Calculated properties

Compound & Symmetry & System & Theory & Remark & Result \\
\hline
zinc-blende InP & F-43m & In on P's site, net spin 0 μB at charge +4 and 1 μB at charge +3 & DFT (r2SCAN) & one charge is never the lowest (negative U); one vibration describes it poorly; one charge would lose its carrier to a band; from an extrapolated curve; such values missed their lab check & Huang Rhys factor (charge +4, from the geometry of charge +3) 53 \\
solid Y(phen)(acac)3 & - & molecular solid in P21/c, primitive cell of 4 formula units, assumed to pack like the corresponding erbium compound & PBE0-D4//rev-vdW-DF2 & the same calculation in rev-vdW-DF2 missed its lab check on differences between like compounds & static sublimation energy (no vibrations) 181.8 kJ/mol; sublimation enthalpy at 298 K (estimated as the static energy minus 2RT) 176.8 kJ/mol; D4 dispersion part of the static sublimation energy 170.8 kJ/mol \\
the reaction Si2H6* → 2 SiH3* on Co/Si-terminated CoSi(100) precovered with 0.6 iPr-dad per nm² & - & 1.56 nm² cell, iPr-dad: 1,4-diisopropyl-1,4-diazabutadiene & RPBE//rev-vdW-DF2 & - & reverse activation barrier from the separately adsorbed products 0.88 eV; energy of the transition state relative to the gas-phase reactant -0.69 eV \\
molybdenum disilicide & I4/mmm & cleavage fracture on a (001) plane decorated with Cr_Mo substitutional defects, C11b structure, 2.44 Cr per nm² or 1 per 4 primitive cells of the plane, neutral cell, cut between atomic planes 1.33 Å apart, with Si outermost on both sides, with Cr in the crystal before cleaving & DFT (r2SCAN) & - & Bader charge of Cr 0.40 e; shortest Cr-Si distance 2.564 Å; expansion normal to the sheet -0.05 Å \\
amorphous In-Ga-Zn oxide (In:Ga:Zn = 2:3:1) & - & Ga atom (neighbours O at 1.80, 1.81, 1.89 and 1.90 Å; nearest metal Ga at 3.02 Å; 3.24 Å from the defect) at interstitial H (charge +1; as a hydroxyl; nearest metals Ga at 2.6 Å, In at 2.7 Å, In at 2.7 Å, Zn at 3.2 Å and Ga at 3.2 Å) & DFT (r2SCAN) & not checked against measurements; a learned potential made the glass; includes a lasting rearrangement of the glass; without the cell's charged background, about 0.2 eV higher per unit of positive charge; with the core hole its sign may differ & initial-state Ga 1s binding-energy shift (relative to its element's mean in the defect-free film) 0.63 eV; initial-state Ga 1s binding-energy shift (relative to the same atom without the defect) 0.22 eV \\
alpha-Al2O3 & R-3c & Ca on Al's site next to interstitial Cu, charge +1, spin 1/2, about C1 symmetry & DD-PBE0 on HSE06 geometries & - & net spin on all the Al atoms -0.01 electrons; net spin on all the Ca atoms 0.00 electrons; net spin on all the Cu atoms 0.73 electrons; net spin on all the O atoms 0.27 electrons \\
homogeneous gas-phase protolytic reaction between BH(CH3)2 and H2 producing BH2CH3 and CH4 & - & - & r²SCAN-D4//ωB97X-D3(BJ) & the same calculation in ωB97M-V missed its lab check on activation energies & activation enthalpy at 298 K (from separated reactants, singlet path) 83.7 kJ/mol \\
O vacancy near the interface of nitrided SiO2 on 4H-SiC(11-20) & - & at a depth of 0.6 Å in amorphous SiO2 from interface 1, 2-fold coordinated by Si & hybrid DFT (HSE06) & one site in one model & net spin moment (charge state +2) 0.00 μB; shortest distance across the vacancy, Si-Si (charge state +2) 3.81 Å \\
the reaction SiH3CH3* → SiH2CH3* + H* on Si-terminated PtSi(011) (axes b < a < c) precovered with 5.1 F per nm² & - & 1.58 nm² cell & optB88-vdW//rev-vdW-DF2 & the same calculation in rev-vdW-DF2 missed its lab check on clean surfaces' barriers; any barrier to entering the layer is left out & energy of the transition state relative to the gas-phase reactant -0.04 eV \\
4H-SiC & P63mc & Fe on Si's site, on the hexagonal site of Si, net spin 3 μB at charge +1 and 4 μB at charge 0 & DFT (r2SCAN) & the spin is unsure; this method missed its lab check & transition level above valence band (+1/0) 0.41 eV; transition level below conduction band (+1/0) 2.20 eV \\
clean monoclinic HfO2(001) surface & - & N atom (in C10H30N5Ta; bonded to 2 C and Ta; one of 3 alike) of reacted Ta(NMe2)5 (split into C8H24N4Ta (on Hf and O) and C2H6N (on Hf)), coverage = 0.95/nm2 & PBEsol ΔSCF on r²SCAN+rVV10 geometries & not checked against measurements; the surface is metastable, as it has a lower form; includes a rearrangement of the slab; other products may be lower & core-level N 1s binding-energy shift (relative to N bonded to 2 C and Ta in gaseous Ta(NMe2)5, a mean over 5 such atoms) 0.52 eV \\
molybdenum-containing Σ = 7 (321)[-111] symmetrical tilt boundary in face-centred cubic Ir & - & taking the place of iridium atoms, 3.62 solute atoms per square nanometre & LAK + Landauer transport & the same calculation in r2SCAN missed its lab check on pure metals' clean boundaries; the solute hardly binds there; the solute's site lies off the boundary plane; may not be converged & specific resistance added to the clean boundary's 0.186 fΩ m²; specific resistance 1.00 fΩ m²; mean electron reflection probability 66.4 %; Landauer conductance per area 0.6629 ×10¹⁵ S/m² \\
amorphous Al2O3 film on amorphous In3GaZn2O8 & - & O vacancy (charge 0; 5.2 Å into the amorphous In3GaZn2O8 from the interface; nearest its centre are Zn at 1.5 Å, Zn at 1.8 Å and In at 2.0 Å) in a stack & PBEsol on HSE06 geometries & atoms' shifts narrowly missed their lab check; one small model of the interface & initial-state O 1s binding-energy shift caused by the defect (mean over 2 atoms 3.5 Å from the defect's centre) 0.15 eV; initial-state O 1s binding-energy shift caused by the defect (one atom 3.6 Å from the defect's centre) -0.12 eV; initial-state Ga 2p binding-energy shift caused by the defect (one atom 3.7 Å from the defect's centre) 0.02 eV \\
initially clean W(110) surface with H at a coverage of 14.2 × 10¹⁴ cm⁻² & - & recoil ejection of WH from the surface, outward-normal kick to the whole WH group incl. shared ligands, 10 W-W, 2 W-H and 2 H-W bonds to the surface, W 1.10 Å below the highest atom, 0.85 nm² cell, 0 K, single trajectory at 11.74 eV recoil & r²SCAN molecular dynamics & - & gain in potential energy (at 164.26 fs) 9.99 eV; gain in potential energy (at 211.7 fs) 10.15 eV; gain in potential energy (at 263.62 fs) 10.06 eV \\
amorphous In-Ga-Zn oxide (In:Ga:Zn = 2:1:2) & - & In atom (bonded to 5 O; 3.28 Å from the defect) at interstitial H (charge +1; as a hydroxyl; nearest metals In at 2.6 Å, Zn at 2.7 Å, In at 2.7 Å, Ga at 2.7 Å and In at 3.0 Å) & LAK on r²SCAN geometries & such values missed their lab check, which had only other elements; a learned potential made the glass & quadrupole coupling C_Q of ¹¹⁵In -160 MHz \\
ZrSiO4 & I41/amd & N on O's site next to P on Si's site, charge -1, spin 1/2, about C1 symmetry & DD-PBE0 on HSE06 geometries & this charge is never the stable one & net spin on all the N atoms 0.00 electrons; net spin on all the O atoms 0.22 electrons; net spin on all the P atoms 0.01 electrons; net spin on all the Si atoms 0.02 electrons; net spin on all the Zr atoms 0.76 electrons \\
clean Si(111)-2×2 with adatoms & - & reaction Si3H8(g) → Si3H7* + H* (dissociative adsorption; Si3H7 goes to the Si rest atom and H to the Si adatom) at an adatom and the nearest rest atom (bare Si and bare Si), 1.54 nm² cell & r²SCAN+rVV10 & - & Si-Si distance at the transition state (a bond that the reaction forms) 2.68 Å; H-Si distance at the transition state (a bond that the reaction forms) 1.81 Å; Si-H distance at the transition state (a bond that the reaction breaks) 1.70 Å; lower bound on the transition state's imaginary frequency 338 cm-1 \\
CHCHCCHO adsorbed on Rh(100) & - & - & rev-vdW-DF2 & - & net Bader charge on the adsorbate -0.76 e; work function change on adsorption (one adsorbate per 1.16 nm²) -0.46 eV; highest harmonic wavenumber of the adsorbate 2992 cm-1 \\
rearranged form of amorphous SiO2 with F & - & one impact of a neutral 25 eV Xe atom, incident along the normal, aimed at a point 0.1 Å from the highest Si atom, on a line that passes 0.89 Å from F 0.8 Å above the top and 0.10 Å from Si 0.4 Å below the top, slab at 0 K & r²SCAN molecular dynamics & the total energy wasn't well conserved; one trajectory, not a mean; a learned potential made the glass & kinetic energy of the atoms that stay (at the run's end, after 572 fs) 4.73 eV; gain in potential energy (at the run's end, after 572 fs) 8.50 eV; energy carried off by the damping that stands for the surrounding solid (at the run's end, after 572 fs) 12.15 eV \\
amorphous In-Ga-Zn-O (In:Ga:Zn = 5:1:6) & - & In atom (bonded to 4 O and 1 H; to 5 O without the defect; 1.88 Å from the defect) at an O vacancy holding one H (charge -1; as H on metal; the missing O was bonded to 3 In and 1 Zn; nearest metals Zn at 1.7 Å, In at 1.9 Å, In at 2.7 Å, Zn at 3.1 Å and In at 3.2 Å) & DFT (r2SCAN) & such values missed their lab check, which had only other elements; a learned potential made the glass; metals trap two of the electrons, and in HSE06 such forms are almost never as stable as charge +1 & quadrupole coupling C_Q of ¹¹⁵In 223 MHz; field-gradient asymmetry η 0.24 \\
amorphous In-Ga-Zn oxide (In:Ga:Zn = 3:1:1) & - & O atom (of a hydroxyl; neighbours In at 2.17 Å (which has 6 O), In at 2.18 Å (6 O); H at 0.979 Å; 0.98 Å from the defect) at interstitial H (charge -1; as a hydroxyl; nearest metals Ga at 2.6 Å, Ga at 2.7 Å, In at 2.7 Å, In at 2.8 Å and In at 3.2 Å) & DFT (r2SCAN) & not checked against measurements; a learned potential made the glass; metals trap two of the electrons, and in HSE06 such forms are almost never as stable as charge +1; without the cell's charged background, about 0.2 eV higher per unit of positive charge; with the core hole its sign may differ & initial-state O 1s binding-energy shift (relative to its element's mean in the defect-free film) -0.21 eV; initial-state O 1s binding-energy shift (relative to the same atom without the defect) 0.13 eV \\
one Mg atom adsorbed on θ-TaN(0001) with NH occupying every site of the next N layer & - & - & r²SCAN+rVV10 & this method missed its lab check on metal adatoms; the program warned about an electronic state; the slab's magnetism may be an artefact; an idealized termination & adsorption energy from the free atom (negative if bound) -2.036 eV \\
bare wurtzite ZnO(10-10) surface & - & C atom (in C9H21O3Ti; bonded to 3 H and C; C-C 1.51 Å; one of 4 alike) of the adsorbed product of the step Ti(OiPr)4 → Ti(OiPr)3* + OiPr*, coverage = 0.75/nm2 & PBEsol ΔSCF on r²SCAN+rVV10 geometries & not checked against measurements; the product may have lower forms & core-level C 1s binding-energy shift (relative to C bonded to 3 H and C in gaseous Ti(OiPr)4) -0.25 eV \\
reaction SiH3N(CH3)2* → N(CH3)2* + SiH3* on Ni-terminated δ-Ni2Si(100) (axes b < a < c) precovered with 3.8 N(CH3)2 per nm² & - & in-plane cell area 1.05 nm² & harmonic transition-state theory on optB88-vdW//rev-vdW-DF2 & the same calculation in rev-vdW-DF2 missed its lab check on clean surfaces' barriers; the barrier may be too high, as the path starts above the reactants' lowest state; the layer rearranges into a higher form than its reference, and a lower one may exist; may be too fast, as any rise to the separated fragments isn't counted & log10 of the reaction probability per collision from the gas (300 °C, if the layer doesn't block it) -13.2 \\
clean (10-10)-oriented GaN surface & - & reaction H2O(g) → OH* + H* (dissociative adsorption; OH goes to the Ga atom and H to the N atom) at two top atoms that face each other across a trough (bare Ga and bare N), A = 1.32 nm² per surface cell & r²SCAN+rVV10 & - & length of the new O-Ga bond in the product 1.83 Å; length of the new H-N bond in the product 1.03 Å \\
nickel disilicide & Fm-3m & F at a vacancy trap on the Si sublattice, F neighboring 1 Si and 1 Ni, vacancy creation included, reference states: F2(g) for added F, elemental silicon for removed Si & RPBE on rescaled r²SCAN geometries & not checked against measurements & solution energy (without zero-point energy) -0.62 eV; solution energy (with zero-point energy from r2SCAN) -0.59 eV \\
amorphous SiO2 (OH/Si = 1/6, modeled as Si36O75H6) & - & reaction Si-OH + CH3OH → Si-OCH3 + H2O of one molecule with one Si-OH bond, one site selected for low TS energy, d(Si–O) = 1.61 Å, ∠Si–O–H = 121°, attacked Si with 4 O neighbors, leaving O with 1 H and 1 Si & r²SCAN+rVV10 & the glass is a bond-switching model; includes a lasting rearrangement of the glass & zero-point correction to the energy of the molecule beside the bond before it reacts (relative to the free gas and the empty glass) 0.04 eV; zero-point correction to the reaction energy (from the free gas and the empty glass, with the by-product removed to the gas) -0.03 eV \\
reaction AlI3* → AlI2* + I* on Al-terminated θ-CuAl2(001) precovered with 2.2 dmap per nm² & - & 1.83 nm² cell, dmap: 1-dimethylamino-2-propoxide & harmonic transition-state theory on rev-vdW-DF2 & this method missed its lab check on clean surfaces' barriers; the surface itself rearranges; may be too fast, as any rise to the separated fragments isn't counted & log10 of the forward rate constant in s⁻¹ (200 °C) 11.5; log10 of the forward rate constant in s⁻¹ (300 °C) 11.7; log10 of the forward rate constant in s⁻¹ (400 °C) 11.9 \\
surface reaction CH2NH* → CH2* + NH* on η2 CuAl(001) (Al/Cu termination, b < c < a setting) & - & - & RPBE//rev-vdW-DF2 & not checked against measurements & reaction energy (each species adsorbed separately) 0.07 eV \\
Si–O bond-breaking step in the wet etching of SiO2 (modeled by the Si(OSiH3)(OH)F-OSiH3 cluster) by aqueous HF with HCl & - & 3 additional explicit water molecules, 1 M preassociated etchant, associative pathway & r²SCAN-D4/SMD//B3LYP-D4 & this method missed its lab check & Gibbs energy of the reactant complex relative to the separated reactants (25 °C) 16.6 kJ/mol; Gibbs energy of the first transition state relative to the separated reactants (Si-F forms and H transfer, 25 °C) 48.4 kJ/mol; Gibbs energy of the first intermediate relative to the separated reactants (adduct, 25 °C) 36.5 kJ/mol; Gibbs energy of the second intermediate relative to the separated reactants (adduct, 25 °C) 36.3 kJ/mol; Gibbs energy of the third transition state relative to the separated reactants (Si-O breaks, 25 °C) 39.5 kJ/mol; Gibbs energy of the product complex relative to the separated reactants (25 °C) 12.2 kJ/mol \\
P_Si substitutional defect at the Σ3 (112)/[1-10] symmetric tilt GB in fluorite CoSi2 & - & number of solute atoms per unit GB area = 0.96 nm⁻² & DFT (r2SCAN) & the solute's site lies off the boundary plane & shortest P-Co distance 2.15 Å; shortest P-Si distance 2.56 Å; Bader charge of the P solute -0.48 e; expansion normal to the boundary, relative to the clean one -0.01 Å \\
surface reaction ZrF4* + AlCl2* → AlCl2F* + ZrF3* on Al-terminated D0_23-ZrAl3(110) & - & - & rev-vdW-DF2 & this method missed its lab check & activation barrier from the separately adsorbed reactants 0.70 eV \\